Calculated properties

Compound & Symmetry & Case & Method & Remark & Result \\
\hline
cubic Au1 Cu3 & Pm$\bar{3}$m & coherent twin boundary on (111), stretched by 3% perpendicular to the plane, with the work term for that constant stress included & LDA on r²SCAN geometries & not checked against measurements & fault energy per unit area 30.4 mJ/m² \\
bixbyite In2O3 & Ia-3 & Fe on In's site, charge +1, spin 2, on the In site with 6 O at a mean 2.19 Å, about C2 symmetry, nucleus: In with 6 O at 2.16 to 2.32 Å, 3.81 Å from the atom with the most spin, mean of 2 alike & HSE06 hybrid DFT & the isotropic part lacks core polarization & isotropic part of the ¹¹⁵In hyperfine interaction 10.8 MHz; axial hyperfine parameter b for indium-115 (with A∥ = a + 2b) 0.54 MHz \\
gas-phase reaction HfCl2(NH2)2 → HfCl2(NH2) + NH2 & - & - & ωB97M(2)//PBE0-D3(BJ) & not checked against measurements & bond-breaking enthalpy at 298 K 445.2 kJ mol⁻¹ \\
(10$\bar{1}$4) NiCl$_2$ & - & reaction Ni(SMe2)2* + 2 Cl* → Ni vacancy + NiCl2(SMe2)2(g) at a top Ni atom (originally bonded to 5 Cl), 1.44 nm^2 surface supercell & HSE06-D3(BJ)//r²SCAN+rVV10 & not checked against measurements; another spin state is close in energy & desorption energy of the etching product 2.78 eV \\
amorphous form of InGaZnO$_4$ & - & Ga atom (bonded to 5 O at 1.83 to 2.06 Å), defect-free, melt-quenched sample 3 & HSE06 on r²SCAN geometries & such values missed their lab check; a learned potential made the glass & gallium-71 quadrupolar coupling C_Q -22.1 MHz \\
Rh(CH$_2$CHCH$_2$)$_3$(g) + 9 NH$_3$(g) → Rh(s) + 9 HCN(g) + (33/2) H$_2$(g) & - & - & ωB97M-V with measured sublimation enthalpies & this method missed its lab check & enthalpy of reaction at 298 K 14.80 eV \\
an O vacancy in amorphous Ga2O3 & - & mean over sites & HSE06 (relaxed in HSE06) + transition-state theory with r²SCAN prefactors & a learned potential made the glass; not checked against measurements & log10 vacancy hopping rate [s⁻¹], lowest-E$_a$ jump, charge +2, 100 °C 5.0; log10 vacancy hopping rate [s⁻¹], lowest-E$_a$ jump, charge +2, 250 °C 7.2; log10 vacancy hopping rate [s⁻¹], lowest-E$_a$ jump, charge +2, 400 °C 8.5 \\
Ta at the coincidence interface of Mo(110) with TiN(001) & - & one solute atom per 0.84 nm², matched at 12:10 surface cells, rotated by 26.2°, TiN strained by -1.9% and -4.1% & DFT (PBEsol) & the same calculation in r2SCAN missed its lab check; an idealized interface, with no sites tried inside the TiN; the fracture surfaces are metastable & solute-induced change in the work of separation per solute atom in the Rice-Wang model, solute on the Mo side after fracture (negative = embrittling) 0.05 eV \\
B_Ga substitutional defect at the 180° DW on (10$\bar{1}$0) in wz-GaN & - & inversion domain boundary of zigzag IDB* type, charge state 0, wall area per defect 99 Å² & HSE06 on r²SCAN+rVV10 geometries & not checked against measurements & trapping energy of the defect at the domain wall, positive if attractive 0.190 eV; magnitude of the defect energy difference between the two domains 0.000 eV \\
gaseous SiCpMe3 & - & name: (cyclopentadienyl)trimethylsilane & r²SCAN-D4//ωB97X-D3(BJ) & not checked against measurements & VIE 7.95 eV; adiabatic IP 7.55 eV \\
gas-phase abstraction Ir(acac)(CO)2 + OH → Ir(CH3C(O)CHC(CH2)O)(CO)2 + H2O & - & acac: acetylacetonate & transition-state theory with Eckart tunneling on ωB97M-V//ωB97X-D3(BJ) & not checked against measurements & log10(k$_∞$/cm³ molecule⁻¹ s⁻¹) at 100 °C -13.1; log10(k$_∞$/cm³ molecule⁻¹ s⁻¹) at 200 °C -13.0; log10(k$_∞$/cm³ molecule⁻¹ s⁻¹) at 300 °C -12.9; log10(k$_∞$/cm³ molecule⁻¹ s⁻¹) at 400 °C -12.8 \\
aluminum nitride & - & complex of an aluminum vacancy defect and yttrium substituting for aluminum, total magnetic moment 2 μB for q = -1 and 1 μB for q = -2, metastable configuration at q = -2 & HISS & such values missed their lab check & emission FWHM at 0 K for electron capture in charge state -1 0.55 eV; PL FWHM (0 K, hole capture, initial charge -2) 0.53 eV \\
a 4-layer stack of MoSe2 in AbA BcB CaC AcA stacking & - & sites lettered from the bottom, anions in capitals & HSE06 on r²SCAN+rVV10 geometries & not checked against measurements & valence band maximum at the Γ point with respect to the top-surface vacuum level -5.469 eV; projected weight of the highest-energy valence band state on layer 1 from the bottom 6 %; projected weight of the highest-energy valence band state on layer 2 from the bottom 33 %; projected weight of the highest-energy valence band state on layer 3 from the bottom 48 %; projected weight of the highest-energy valence band state on layer 4 from the bottom 14 %; vacuum-aligned CBM at fractional position 0.56 along Γ→K (top-side vacuum reference) -3.929 eV \\
amorphous oxide of In and Zn in the atomic ratio 1:2 & - & Zn atom (bonded to 4 O at 1.90 to 2.15 Å), defect-free, melt-quenched sample 2 & LAK on r²SCAN geometries & such values missed their lab check; a learned potential made the glass & zinc-67 quadrupolar coupling C_Q 26.2 MHz \\
θ-copper dialuminide & - & - & r2SCAN meta-GGA & not checked against measurements & open-sheet share of the Fermi surface area 91 %; closed electron pockets, proportion of FS area 5 %; closed hole pocket share of the Fermi surface area 4 % \\
elementary step CH$_2$OH* → CHOH* + H* at the Al/Co-terminated (110) surface of CoAl & - & - & rev-vdW-DF2 & this method missed its lab check & activation energy (E$_a$) relative to the adsorbed reactant state 0.17 eV \\